{"compound": "SiH2Cl2 adsorbed on W(110)", "method": "rev-vdW-DF2", "remark": "some starts fell apart, so it may be short-lived", "nearest surface W distance from adsorbate Si [Å]": 2.51, "nearest surface W distance from adsorbate H [Å]": 1.83, "nearest surface W distance from adsorbate Cl [Å]": 2.61, "r_max(Cl–Si), adsorbate-internal bonds [Å]": 2.26, "intra-adsorbate Si–H bond length [Å]": 1.73}
{"compound": "SiH₄ on pristine β-Mo₂N-type tetragonal W₂N(001)", "system": "coverage 0.68 per nm², reacted: split into SiH (on W) and 3 × H (on W), 3 Si-H bonds opened", "method": "rev-vdW-DF2", "remark": "the surface is metastable, as it has a lower form", "minimum Si-W distance between adsorbate Si and surface W [Å]": 2.52}